First-principles data

When an unsupported 6-cation-layer Hf0.5Zr0.5O2 (001) slab cleaved from the antipolar Pbca phase (indexed on a 10.0 × 5.2 × 5.1 Å cell, Hf and Zr in alternate planes, bare, doped with 2 Y for Hf and 1 O vacancy per 53 Å² cell, dopants in the second cation layer) is calculated with r2SCAN+rVV10 (remark: not checked against measurements; includes a lasting rearrangement of the host), the mean CN_eff(Y) is 7.8, the mean distance from Y to its bonded neighbours is 2.367 Å, the average net Bader charge per Y atom is 2.25 e, the min. Y–Y pair distance is 4.50 Å, the distance from the O vacancy to the nearest Y atom is 1.37 Å and the mean per-bond change in bond vector at large distances from the dopants is 0.03 Å. We ran r2SCAN+rVV10 on a free-standing (111) slab of monoclinic (P21/c) ZrO2 with 6 cation layers (bare, doped with 2 Y for Zr and 1 O vacancy per 49 Å² cell, dopants in the middle layers) (remark: not checked against measurements) and found that its mean CN_eff(Y) is 6.3, its mean distance from Y to its bonded neighbours is 2.268 Å, its average net Bader charge per Y atom is 2.24 e, its min. Y–Y pair distance is 3.57 Å, its distance from the O vacancy to the nearest Y atom is 2.01 Å and its mean per-bond change in bond vector at large distances from the dopants is 0.06 Å.